First-principles data

Q: What does r2SCAN+U+rVV10 give for Cu2MnBr8 (P-1)?
A: The electron mass within layers is 3.6 m_e, the electron density of states mass is 4.8 m_e, the effective density of conduction states at 300 K is 2.6e+20 per cm³, the distance to the next conduction band of its spin is 0.02 eV, the hole mass is 2.8 m_e and the hole mass within layers is 2.1 m_e.